Simulation summary

1. Zn$_{2}$SnO$_{4}$ (P$_{4122}$) with 3.12% of the Zn atoms replaced by Ga (7.7×10²⁰ cm⁻³), dopants neutral and periodically repeated, 6-fold coordinated by O, cell held at the undoped r2SCAN lattice, Wyckoff site symmetry 2: r2SCAN (remark: not checked against measurements; another form is close in energy, and other methods may prefer it) change from spin-orbit coupling in the Fermi level's depth in the band (undoped host with as many electrons in rigid bands) 0.000 eV
2. cubic SrTiO3 (Pm-3m) with Nb on 12.5% of the Ti sites (2.1×10²¹ cm⁻³), periodic array of neutral dopants, at the undoped r2SCAN lattice: r2SCAN (remark: not checked against measurements; forms that distort the whole host were lower) change from spin-orbit coupling in the Fermi level's depth in the band (undoped host with as many electrons in rigid bands) 0.010 eV
3. HfS$_{2}$, P-3m1 phase, with 2.08% of S replaced by Cl (6.2 × 10^20 cm^-3), bulk layered structure, superlattice of neutral dopant atoms, dopant-free r2SCAN+rVV10 cell parameters: r2SCAN on r2SCAN+rVV10 geometries (remark: not checked against measurements) change from spin-orbit coupling in the Fermi level's depth in the band (undoped host with as many electrons in rigid bands) 0.000 eV
4. wurtzite CdS (P63mc) with Cl on 1.39% of the S sites (2.8×10²⁰ cm⁻³), periodic array of neutral dopants, at the undoped r2SCAN+rVV10 lattice: r2SCAN (remark: not checked against measurements) change from spin-orbit coupling in the Fermi level's depth in the band (undoped host with as many electrons in rigid bands) -0.001 eV
5. ZnSe (F-43m) with I on 1.56% of the Se sites (3.4×10²⁰ cm⁻³), periodic array of neutral dopants, at the undoped r2SCAN lattice: r2SCAN (remark: not checked against measurements) change from spin-orbit coupling in the Fermi level's depth in the band (undoped host with as many electrons in rigid bands) 0.003 eV
6. InAlP$_{2}$ in the P-4m2 structure with 6.25% substitution of Al by Zn (6.8×10²⁰ cm⁻³), ordered alloy host at its undoped r2SCAN lattice constants, with a periodic neutral impurity array: r2SCAN (remark: not checked against measurements) change from spin-orbit coupling in the Fermi level's depth in the band (undoped host with as many holes in rigid bands) 0.025 eV
7. B-site-doped BP (F-43m) with 6.7×10²⁰ Si atoms per cm³ (1.56% of that sublattice), periodically repeated neutral dopants, lattice constants fixed at the undoped r2SCAN values: r2SCAN (remark: not checked against measurements) change from spin-orbit coupling in the Fermi level's depth in the band (undoped host with as many electrons in rigid bands) 0.000 eV
8. Zn-site-doped ZnTe (F-43m) with 2.8×10²⁰ Al atoms per cm³ (1.56% of that sublattice), periodically repeated neutral impurities, r2SCAN+rVV10 lattice of the pure host: r2SCAN (remark: not checked against measurements) change from spin-orbit coupling in the Fermi level's depth in the band (undoped host with as many electrons in rigid bands) -0.003 eV
9. Ga-site-doped GaSb (F-43m) with 2.7×10²⁰ Sn atoms per cm³ (1.56% of that sublattice), periodically repeated neutral impurities, r2SCAN+rVV10 lattice of the pure host: r2SCAN (remark: not checked against measurements) change from spin-orbit coupling in the Fermi level's depth in the band (undoped host with as many electrons in rigid bands) -0.004 eV
10. BAs (F-43m) with Cd on 3.12% of the B sites (1.1×10²¹ cm⁻³), periodic array of neutral dopants, at the undoped r2SCAN lattice: r2SCAN (remark: not checked against measurements) change from spin-orbit coupling in the Fermi level's depth in the band (undoped host with as many holes in rigid bands) 0.064 eV
11. 2H-WSe2 (P63/mmc) with Cl on 2.08% of the Se sites (6.7×10²⁰ cm⁻³), bulk layered crystal, periodic array of neutral dopants, at the undoped r2SCAN+rVV10 lattice: r2SCAN on r2SCAN+rVV10 geometries (remark: not checked against measurements) change from spin-orbit coupling in the Fermi level's depth in the band (undoped host with as many electrons in rigid bands) -0.005 eV
12. Zn$_{2}$SnO$_{4}$ (P$_{4122}$) with 3.12% of the Zn atoms replaced by Si (7.7×10²⁰ cm⁻³), dopants neutral and periodically repeated, 4-fold coordinated by O, cell held at the undoped r2SCAN lattice, Wyckoff site symmetry 2: r2SCAN (remark: not checked against measurements; another form is close in energy, and other methods may prefer it) change from spin-orbit coupling in the Fermi level's depth in the band (undoped host with as many electrons in rigid bands) 0.000 eV